Calculated properties

Compound & System & Functional & Remark & Minimum Ti(molecule)–O(inhibitor) distance [Å] & z(Ti, precursor) − z(top heavy atom, undisturbed layer) [Å] & net Bader charge on the adsorbed molecule [e] \\
\hline
OH-terminated amorphous SiO$_{2}$ (4.1 OH nm⁻²) & TiCl4 adsorbed on a full inhibitor layer of acetic acid (bound by AcOH + OH* → C2H3O2* + H2O; 3.4 per nm²), 1.45 nm² supercell & r2SCAN+rVV10 & one patch of a glass that a learned potential made; the slab has a lower form & 2.14 & -0.2 & -0.06 \\